DFT results

Q: What does rev-vdW-DF2 give for CH<sub>2</sub>CHO/Ir(111)?
A: The d<sub>min</sub>(C–Ir), adsorbate C to surface Ir is 2.17 Å, the d<sub>min</sub>(O–Ir), adsorbate O to surface Ir is 2.08 Å, the maximum C-H bond length within the adsorbate is 1.13 Å, the intramolecular C–C bond length of the adsorbed species is 1.43 Å and the length of the C–O bond in the adsorbed state is 1.30 Å.